Computed values

Formula, Case, Theory, Remark, "Et − Ev (+4/+3), a-InGaZnO₄ [eV]", "Et − Ev (+4/+2), a-InGaZnO₄ [eV]"
an O vacancy with added 2 H near the interface of amorphous SiO2 on amorphous InGaZnO4, 5.6 Å into the amorphous SiO2 from interface 1, DFT-r2SCAN, one site in one model; one charge is only metastable; the passivant doesn't stay bonded at the defect; includes a wider rearrangement of the stack; an unsure charge correction; the same calculation in HSE06 missed its lab check, 3.35, 1.71